Computed values

Task: estimate the DFT-r2SCAN result for LaAuPH (space group P3m1).
Answer: cell parameter a 4.242 Å, lattice constant c 4.562 Å, density ρ 8.591 g/cm^3, average nearest-neighbor distance 2.150 Å and average nearest-neighbor distance around P (CN = 3) 2.515 Å

Q: What does DFT-r2SCAN give for BAl3Sb2As2 (space group Cmm2)?
A: The cell parameter a is 8.046 Å, the length of lattice vector b is 8.117 Å, the lattice constant c is 5.724 Å, the density ρ is 4.310 g/cm^3, the average nearest-neighbor distance is 2.345 Å and the average nearest-neighbor distance around Al (CN = 4) is 2.554 Å.

Q: What does DFT-r2SCAN give for a Pt-on-Au substitution (next to 12 Pd) in Pd8Au3 (space group C2/m) (1 in 9)?
A: The cell parameter a is 8.867 Å, the length of lattice vector b is 3.950 Å, the lattice constant c is 10.12 Å, the doped-site bond distance d_avg, averaged over the 12 nearest neighbours is 2.778 Å and the change in average atomic volume is -0.454 %.

Task: estimate the DFT-r2SCAN result for AlB2-type chromium diboride.
Answer: cell parameter a 2.981 Å and lattice constant c 3.056 Å
Experimentally, CrB2 (P6/mmm) has a = 2.969, c = 3.066 Å (θ, AlB2 type).

Task: estimate the DFT-r2SCAN result for Ge substituting for In in ScIn2Hf4N7 (space group C2/m) (1 in 4).
Answer: cell parameter a 14.07 Å, length of lattice vector b 3.214 Å, lattice constant c 7.944 Å, doped-site bond distance d_avg, averaged over the 6 nearest neighbours 2.381 Å and change in average atomic volume 0.335 %

Q: What does r2SCAN+rVV10 give for W2MoTe6 (space group P-6m2)?
A: The cell parameter a is 3.538 Å and the lattice constant c is 22.04 Å.

Task: estimate the DFT-r2SCAN result for Te substituting for P (next to 4 Al) in Al3BP2As2 (space group Pmm2) (1 in 18).
Answer: cell parameter a 3.783 Å, length of lattice vector b 3.772 Å, lattice constant c 10.95 Å, doped-site bond distance d_avg, averaged over the 4 nearest neighbours 2.631 Å and change in average atomic volume 1.052 %

Task: estimate the DFT-HSE06 result for P substituting for S in BaAl2S2Se2 (space group Cccm) (1 in 8).
Answer: cell parameter a 6.106 Å, length of lattice vector b 11.37 Å, lattice constant c 11.20 Å, doped-site bond distance d_avg, averaged over the 2 nearest neighbours 2.356 Å and change in average atomic volume 0.403 %

Q: What does DFT-r2SCAN give for Sr2CN2F2 (space group P-3m1)?
A: The cell parameter a is 4.032 Å and the lattice constant c is 8.355 Å.

Q: What does DFT-r2SCAN give for a Pd-on-Li substitution in Li2CrF6 (space group P4_2/mnm) (1 in 8)?
A: The cell parameter a is 4.611 Å, the lattice constant c is 8.960 Å, the doped-site bond distance d_avg, averaged over the 6 nearest neighbours is 2.110 Å and the change in average atomic volume is 3.928 %.

Task: estimate the DFT-r2SCAN result for an Al-on-Ge substitution in SnGeSi6 (space group P3m1) (1 in 4).
Answer: cell parameter a 3.939 Å, lattice constant c 13.18 Å, doped-site bond distance d_avg, averaged over the 4 nearest neighbours 2.433 Å and change in average atomic volume 0.310 %

Q: What does DFT-PBEsol give for MgAuF5 (space group P-1)?
A: The cell parameter a is 3.813 Å, the length of lattice vector b is 5.049 Å and the lattice constant c is 5.429 Å.

Q: What does DFT-r2SCAN give for a Pb-on-Ba substitution (site 2 of 3) in Ba5Hf4S13 (space group I4/mmm) (1 in 10)?
A: The cell parameter a is 4.988 Å, the lattice constant c is 45.62 Å and the change in average atomic volume is 0.083 %.

Q: What does DFT-r2SCAN give for a Sn-on-Ga substitution (next to 8 Ga and 4 Mg) in MgGa6Al (space group P4/mmm) (8.33% Sn)?
A: The cell parameter a is 4.207 Å, the lattice constant c is 8.231 Å, the doped-site bond distance d_avg, averaged over the 12 nearest neighbours is 3.055 Å and the change in average atomic volume is 4.010 %.

Q: What does DFT-r2SCAN give for a Sb-on-Te substitution (site 2 of 2) in Cd2Zn2STe3 (space group Amm2) (1 in 12)?
A: The cell parameter a is 4.318 Å, the length of lattice vector b is 8.633 Å, the lattice constant c is 12.52 Å, the doped-site bond distance d_avg, averaged over the 4 nearest neighbours is 2.671 Å and the change in average atomic volume is -0.343 %.

Q: What does DFT-r2SCAN give for an O-on-F substitution in LaInF6 (space group Fm-3m) (1 in 24)?
A: The cell parameter a is 8.829 Å, the doped-site bond distance d_avg, averaged over the 2 nearest neighbours is 2.248 Å and the change in average atomic volume is 0.533 %.